Simulation summary

Cs$_2$SrSe$_2$O$_8$ [R$\bar{3}$m] / HSE06 / density: 4.461 g/cm³ / mean distance to the nearest neighbour: 1.906 Å / lattice constant a: 5.931 Å / lattice constant c: 23.44 Å / mean distance from Cs to its 10 nearest neighbours: 3.215 Å